With rev-vdW-DF2, we obtain for the band of the antisymmetric C-H stretch of CH2 bonded to two C (2 modes per cell) at the reacting site after the step O-H* + SiMe3(NC4H8) → O-SiMe2(NC4H8)* + CH4 on SiO2 (amorphous, surface OH: 4.1 nm⁻²) (in-plane cell area of 1.5 nm²) (remark: such values missed their lab check in r2SCAN+rVV10; one small patch, and a learned potential made the glass; the product may have lower forms) a mean harmonic wavenumber weighted by IR intensity of 3019 cm⁻¹.